Calculated properties

When WO(OH)(a) → WO(a) + OH(a) on the tungsten (110) surface is calculated with rev-vdW-DF2 (remark: this method missed its lab check), the activation barrier from the adsorbed reactant is 1.10 eV.
We ran LC-ωPBE-D3(BJ)/SMD//B3LYP-D4 on Ge–Ge bond cleavage in the SiGe cluster model Ge(GeH3)(SiH3)(OH)-GeH3 by F⁻ in aqueous solution (3 further explicit waters, etchant at 1 mol/L, direct path with no adduct) (remark: this method missed its lab check; ωB97M-V's barriers for Ge and SiGe are far above those from measured etch rates) and found that its Gibbs energy barrier at 25 °C (largest rise from the reactants or any minimum reached first) is 146.1 kJ/mol and its log10 of the Eyring rate per bond in s⁻¹ (25 °C, 1 mol/L of etchant) is -12.8.
When an O atom (bonded to 1 In, 1 Ga and 2 Zn; 3.70 Å from the defect) at interstitial H (charge -1; as a hydroxyl; nearest metals Ga at 2.3 Å, Ga at 2.4 Å, Zn at 2.4 Å, In at 2.6 Å and Zn at 2.7 Å) in InGaZnO4 in the amorphous phase is calculated with LAK on r2SCAN geometries (remark: such values missed their lab check; a learned potential made the glass; it may ionize in a larger cell; metals trap two of the electrons, and in HSE06 such forms are almost never as stable as charge +1; includes a lasting rearrangement of the glass), the quadrupole coupling C_Q of ¹⁷O is 1.67 MHz.
We ran PBEsol ΔSCF on r2SCAN+rVV10 geometries on an N atom (in C6H19AlN3; bonded to H, 2 C and Al) of reacted Al(NMe2)3 (turned into C6H19AlN3 (with H from the slab, on Si)) on silicon (100) surface in the 2×1 reconstruction with one hydrogen atom bonded to each dimer atom (coverage 0.85 per nm²) (remark: not checked against measurements; other products may be lower) and found that its core-level N 1s binding-energy shift (relative to N bonded to 2 C and Al in gaseous Al(NMe2)3) is 1.95 eV.
We ran PBE0-D3(BJ)//ωB97X-D3(BJ) on the appearance of H⁺ from gaseous TiH4 under electron impact (co-products: TiH3 + 2 e⁻) (remark: not checked against measurements) and found that its thermochemical threshold energy at 0 K is 15.83 eV.
We ran rev-vdW-DF2//r2SCAN+rVV10 on the ligand transfer F* + AlCl2(CH3) → Cl* + AlFCl(CH3), which hands Cl to a top Hf atom (originally bonded to 5 F and 1 O) on amorphous HfO2 with 6.7 F/nm² (1.19 nm² cell) (remark: r2SCAN+rVV10 missed its lab check on barriers; a higher saddle may lie on the way; one patch of a glass that a learned potential made; the surface is metastable, as it has a lower form) and found that its activation barrier (from the adsorbed state) is 0.50 eV, its transition-state energy (relative to the separated reactants) is -1.36 eV, its reverse barrier (from the adsorbed products) is 0.33 eV and its overall barrier (largest rise from any state to a later one, desorption included) is 1.86 eV.
When the reaction H(g) → H(surface) on TiN(100) surface carrying 1.4 adsorbed hydrogen atoms per nm², with no adsorbates beforehand (0.71 nm² cell) is calculated with r2SCAN+rVV10 (remark: not checked against measurements), the mean reaction energy (from zero up to this coverage) is -2.22 eV.
We ran DFT (r2SCAN) on an interstitial O atom in titanium disilicide in Fddd, No. 70 (another low site, O next to 2 Si, 1.26 Å from the nearest ideal Si site) (remark: not checked against measurements) and found that its relative energy (above r2SCAN's most stable site, which has O next to 2 Si and 1 Ti; without zero-point energy) is 0.04 eV.
When Sb on Ti's site in amorphous Ti42C17N41 (mean over sites) is calculated with PBEsol on r2SCAN geometries (remark: not checked against measurements; a learned potential made the glass), the substitution energy (against bulk Sb and bulk Ti) is 5.79 eV.
We ran RPBE ΔSCF on r2SCAN+rVV10 geometries on a surface Ru atom (bonded to 9 Ru, and to 2 C of the adsorbate; 0.1 Å above the adsorbate-free surface's top heavy atom; one of 2 alike) beside reacted thiophene (rearranged) on bare Ru(0001) (coverage 0.99 per nm²) (remark: its lab check passed, but had no case like this; other products may be lower) and found that its core-level Ru 3d5/2 binding energy (from the Fermi level, calibrated to one measured line) is 279.69 eV and its core-level Ru 3d5/2 binding-energy shift (relative to the substrate's own line) is -0.30 eV.
When ZrNiP2 in P4/nmm, No. 129 (r2SCAN structure) is calculated with r2SCAN + spin-orbit coupling, the ballistic conductance per area (across the (001) plane) is 0.201 ×10¹⁵ S/m², the ballistic conductance per area (across the (100) plane) is 0.451 ×10¹⁵ S/m², the ballistic conductance per area (across the (110) plane) is 0.421 ×10¹⁵ S/m², the ballistic conductance per area (across the (101) plane) is 0.425 ×10¹⁵ S/m² and the ballistic conductance per area (across the (111) plane) is 0.410 ×10¹⁵ S/m².
When the gas-phase reaction SiCpCl3 → SiCl3 + Cp is calculated with CCSD(T)//PBE0-D3(BJ) (remark: not checked against measurements), the bond dissociation enthalpy at 298 K is 321.0 kJ/mol.